{"formula": "FeTh2Se5", "sg": "C2/c", "case": "at 300 K", "xc": "r²SCAN", "phonon frequency below which 50% of the heat is carried for a grain size of 100 nm [cm-1]": 38, "phonon frequency below which 90% of the heat is carried for a grain size of 100 nm [cm-1]": 106}
{"formula": "rhombohedral ZnNi3O7", "sg": "R-3", "case": "T = 600 K", "xc": "r2SCAN+U", "median group velocity of heat-carrying phonons along the direction of lowest thermal conductivity [km/s]": 3.0, "median relaxation time τ of the heat carriers in the most thermally resistive direction [ps]": 29}
{"formula": "ZnAl2O4 spinel", "sg": "Fd-3m", "case": "electron transport", "xc": "HSE06 + spin-orbit coupling", "thermoelectric power at 600 K and a carrier density of 1e+18 cm⁻³ [uV/K]": -456, "thermoelectric power at 600 K and a carrier density of 1e+19 cm⁻³ [uV/K]": -262, "thermoelectric power at 600 K and a carrier density of 1e+20 cm⁻³ [uV/K]": -99}
{"formula": "CaLaCuSe2S", "sg": "Cmcm", "case": "holes", "xc": "HSE06 + spin-orbit coupling", "peak relaxation-time-normalized power factor at 300 K [×10¹⁰ W/(m K² s)]": 6.3, "peak relaxation-time-normalized power factor at 600 K [×10¹⁰ W/(m K² s)]": 24, "peak relaxation-time-normalized power factor at 900 K [×10¹⁰ W/(m K² s)]": 40}